{"formula": "ZnCaAsCl", "case": "S substituting for Cl (SCl) in a sheet, 1 in every 8 substituted", "xc": "HSE06", "remark": "doubtful", "net spin moment of the cell [μB]": 0.000, "largest spin moment on one atom [μB]": 0.000}
{"formula": "barium scandium oxide (Ba₂Sc₂O₅)", "sg": "P4/mmm, tetragonal", "case": "Ti substituting for Sc (TiSc), 1 in every 8 substituted", "xc": "optB88-vdW", "remark": "doubtful", "net spin moment of the cell [μB]": 0.179, "largest spin moment on one atom [μB]": 0.020}
{"formula": "calcium aluminum selenide (Ca₂Al₂Se₅)", "sg": "P3̄m1, trigonal", "case": "neutral Ca monovacancy (VCa), simulation box of 36 atoms", "xc": "r2SCAN+D3(BJ)", "remark": "doubtful", "net spin moment of the cell [μB]": 0.225, "largest spin moment on one atom [μB]": 0.139}
{"formula": "ZrLaSbO₆", "sg": "P312, trigonal", "case": "N substituting for O (NO), 16.7% N doping", "xc": "TASK", "net spin moment of the cell [μB]": 0.999, "largest spin moment on one atom [μB]": 0.642}
{"formula": "Sc2VPt9", "sg": "P4/mmm", "case": "neutral C interstitial, 24-atom cell", "xc": "r2SCAN", "remark": "doubtful", "net spin moment of the cell [μB]": 1.993}
{"formula": "UPS", "sg": "P4/nmm, tetragonal", "case": "neutral P monovacancy (VP), simulation box of 24 atoms", "xc": "HSE06", "remark": "doubtful", "net spin moment of the cell [μB]": 18.62}
{"formula": "Zn₅MgS₅Se", "sg": "P3m1, trigonal", "case": "P substituting for Se (PSe), 1 in every 4 substituted", "xc": "LDA", "remark": "doubtful: the moment doesn't fit the electron count, so bands are partly filled on this k-mesh", "net spin moment of the cell [μB]": 0.556, "largest spin moment on one atom [μB]": 0.110}
{"formula": "4H-ZnS", "case": "Ti substituting for Zn (TiZn) (site 2 of 2), 1 in every 16 substituted", "xc": "r2SCAN", "net spin moment of the cell [μB]": 2, "largest spin moment on one atom [μB]": 1.479}
{"formula": "sodium copper manganese selenide (NaCuMnSe₂)", "sg": "Cm, monoclinic", "case": "neutral Se-on-Cu antisite defect (SeCu), simulation box of 30 atoms", "xc": "r2SCAN", "net spin moment of the cell [μB]": 1.001, "largest spin moment on one atom [μB]": 4.186}
{"formula": "Y2MnSe4", "sg": "I41/amd", "case": "Ga substituting for Mn, 1 in 4", "xc": "mBEEF", "remark": "doubtful: the moment doesn't fit the electron count, so bands are partly filled on this k-mesh", "net spin moment of the cell [μB]": 14.89, "largest spin moment on one atom [μB]": 4.469}
{"formula": "Pt₃Ti₃Ge₂Si", "sg": "Imm2, orthorhombic", "case": "neutral Pt-on-Ge antisite defect (PtGe), simulation box of 36 atoms", "xc": "r2SCAN", "remark": "doubtful: the moment doesn't fit the electron count, so bands are partly filled on this k-mesh", "net spin moment of the cell [μB]": 1.557, "largest spin moment on one atom [μB]": 0.268}
{"formula": "scandium chromium hydride (Sc₂CrH₆)", "sg": "Fm3̄m, cubic", "case": "vanadium substituting for Cr, 1 in every 4 substituted", "xc": "r2SCAN+SOC", "net spin moment of the cell [μB]": 0.992, "largest spin moment on one atom [μB]": 0.882, "largest orbital moment on one atom, in size [μB]": 0.008}